1. TaSe3 in P21/m, (001) surface: r2SCAN+rVV10 work function φ 5.6 eV
2. (100) CsAlO₂ surface in P2/m, no. 10: DFT (r2SCAN) surface energy γ 0.6 J m-2
3. Hg9Sc2Ge4F24 in P-3: r2SCAN+D4, for the best-conducting or the mean polarisation lowest plasmon excitation energy (polarization-averaged or polarized along the best-conducting direction) 4.27 eV
4. wurtzite LiF in P63mc: DFT (r2SCAN) calculated direct gap Eg^dir 8.58 eV [lab value: LiF (Fm-3m): band gap 14.2 eV (single crystal, direct)]
5. ZnInAlGeN₄ in I4̄, no. 82: r2SCANh calculated VBM–CBM gap 2.7 eV
6. ScHO in F4̄3m, no. 216: DFT (r2SCAN) net magnetization 0.0 Bohr magnetons per atom
7. Ti(TeO3)2 in P21/c, gap: G0W0: the Bethe-Salpeter equation (on r2SCAN's bands) lowest singlet exciton binding energy from the Bethe–Salpeter equation 1.214 eV, splitting between the lowest singlet and the lowest bright exciton 175 meV, energy difference ΔE between the first non-dark singlet state and the lowest singlet state 154 meV, total oscillator strength of the lowest bright exciton 0.28 per nm³, oscillator strength of the first bright exciton along its strongest polarization direction 0.9 per nm³, singlet–triplet exchange splitting of the lowest exciton 79.2 meV
8. SrYZr₂N₄ in R3̄m, no. 166, spin-orbit: if heavy: DFT (r2SCAN) r2SCAN resistivity of a square wire of width 8 nm at 300 K, including any spin-orbit correction 43.3 uOhm cm
9. MgZn4O5 in I4/m: DFT (r2SCAN) mass density 6.30 g/cc, energy relative to competing phases 80 meV per atom, cohesive energy 4.00 eV/atom
10. MgAl2GeN4 in I-42m: DD-RSH-CAM with spin-orbit coupling calculated Eg^dir − Eg (DD-RSH-CAM) 0.00 eV
11. HfNb₃Zn in I4mm, no. 107: DFT (r2SCAN) net magnetization 0.0 Bohr magnetons per atom
12. ZnNiSe₂ in Pmm2, no. 25: DFT (r2SCAN) shear modulus of elasticity 19 GPa, Young's modulus (Y) 52 GPa